Simulation summary

At the r2SCAN + spin-orbit coupling level, holes in WMo2S6 [P3m1] (remark: The undoped crystal's own electrons and holes change the coefficient by 10 μV/K or more up to 10¹⁸ per cm³ at 900 K, and the second set's often at heavier doping and lower temperature too. Those values hang on the gap, and on giving electrons and holes the same relaxation time. r2SCAN usually makes a gap too narrow. HSE06 gives these bands a gap of 1.45 eV) shows a peak τ-scaled power factor σS²/τ at 300 K under the constraint abs(S) ≥ 100 μV K⁻¹ of 2.9 ×10¹⁰ W/(m K² s) and a peak τ-scaled power factor σS²/τ at 600 K under the constraint abs(S) ≥ 100 μV K⁻¹ of 9.9 ×10¹⁰ W/(m K² s). According to HSE06 + spin-orbit coupling, positive charge carriers (holes) in O<sub>7</sub>Pd<sub>2</sub>Sc<sub>2</sub> [No. 227] (remark: The holes are so heavy that they may hop rather than move in bands, which the calculation assumes) has a largest ratio of power factor to scattering time at 300 K of 20 ×10¹⁰ W/(m K² s), a largest ratio of power factor to scattering time at 600 K of 26 ×10¹⁰ W/(m K² s) and a largest ratio of power factor to scattering time at 900 K of 27 ×10¹⁰ W/(m K² s). At the HSE06 + spin-orbit coupling level, positive charge carriers (holes) in O<sub>11</sub>SrTa<sub>4</sub> [No. 182] shows a largest ratio of power factor to scattering time at 600 K of 17 ×10¹⁰ W/(m K² s). At the HSE06 + spin-orbit coupling level, CB electrons in β-metaboric acid shows a largest ratio of power factor to scattering time at 600 K of 16 ×10¹⁰ W/(m K² s) and a largest ratio of power factor to scattering time at 900 K of 30 ×10¹⁰ W/(m K² s). According to HSE06 + spin-orbit coupling, positive charge carriers (holes) in As<sub>4</sub>CdIn<sub>4</sub>Se [No. 160] has a largest ratio of power factor to scattering time at 900 K of 27 ×10¹⁰ W/(m K² s). At the r2SCAN + spin-orbit coupling level, positive charge carriers (holes) in HfSe<sub>6</sub>Zr<sub>2</sub> [No. 164] (remark: The undoped crystal's own electrons and holes change the coefficient by 10 μV/K or more up to 10¹⁸ per cm³ at 600 K and up to 10¹⁹ at 900 K, and the second set's often at heavier doping and lower temperature too. Those values hang on the gap, and on giving electrons and holes the same relaxation time. r2SCAN usually makes a gap too narrow. HSE06 gives these bands a gap of 0.82 eV) shows a largest ratio of power factor to scattering time at 300 K of 8.3 ×10¹⁰ W/(m K² s), a largest ratio of power factor to scattering time at 600 K of 23 ×10¹⁰ W/(m K² s) and a largest ratio of power factor to scattering time at 900 K of 39 ×10¹⁰ W/(m K² s). At the HSE06 + spin-orbit coupling level, positive charge carriers (holes) in BaBi<sub>2</sub>O<sub>6</sub> [No. 162] shows a largest ratio of power factor to scattering time at 600 K of 29 ×10¹⁰ W/(m K² s) and a largest ratio of power factor to scattering time at 900 K of 28 ×10¹⁰ W/(m K² s). According to r2SCAN + spin-orbit coupling, positive charge carriers (holes) in titanium aluminum carbide 312 [No. 194] (remark: The undoped crystal's own electrons and holes change the coefficient by 10 μV/K or more up to 10²¹ per cm³ at 300 K, up to 10²¹ at 600 K and up to 10²¹ at 900 K, and the second set's often at heavier doping and lower temperature too. Those values hang on the overlap, and on giving electrons and holes the same relaxation time. r2SCAN can close a real gap. HSE06 gives these bands no gap) has a largest ratio of power factor to scattering time at 300 K of 4.1 ×10¹⁰ W/(m K² s), a largest ratio of power factor to scattering time at 600 K of 10 ×10¹⁰ W/(m K² s) and a largest ratio of power factor to scattering time at 900 K of 14 ×10¹⁰ W/(m K² s). At the HSE06 + spin-orbit coupling level, CB electrons in AlAsGaSb [No. 160] shows a peak τ-scaled power factor σS²/τ at 300 K under the constraint abs(S) ≥ 100 μV K⁻¹ of 0.67 ×10¹⁰ W/(m K² s) and a peak τ-scaled power factor σS²/τ at 900 K under the constraint abs(S) ≥ 100 μV K⁻¹ of 5.2 ×10¹⁰ W/(m K² s). According to r2SCAN + spin-orbit coupling, positive charge carriers (holes) in HgIn<sub>4</sub>P<sub>4</sub>S [No. 160] (remark: The undoped crystal's own electrons and holes change the coefficient by 10 μV/K or more up to 10¹⁸ per cm³ at 900 K, and the second set's often at heavier doping and lower temperature too. Those values hang on the gap, and on giving electrons and holes the same relaxation time. r2SCAN usually makes a gap too narrow. HSE06 gives these bands a gap of 1.16 eV) has a largest ratio of power factor to scattering time at 300 K of 7.0 ×10¹⁰ W/(m K² s), a largest ratio of power factor to scattering time at 600 K of 25 ×10¹⁰ W/(m K² s) and a largest ratio of power factor to scattering time at 900 K of 48 ×10¹⁰ W/(m K² s). At the HSE06 + spin-orbit coupling level, positive charge carriers (holes) in CuInSSe [No. 24] shows a largest ratio of power factor to scattering time at 300 K of 14 ×10¹⁰ W/(m K² s), a largest ratio of power factor to scattering time at 600 K of 42 ×10¹⁰ W/(m K² s) and a largest ratio of power factor to scattering time at 900 K of 68 ×10¹⁰ W/(m K² s). At the HSE06 + spin-orbit coupling level, CB electrons in tungsten disulfide [No. 187] shows a largest ratio of power factor to scattering time at 300 K of 28 ×10¹⁰ W/(m K² s), a largest ratio of power factor to scattering time at 600 K of 68 ×10¹⁰ W/(m K² s) and a largest ratio of power factor to scattering time at 900 K of 100 ×10¹⁰ W/(m K² s).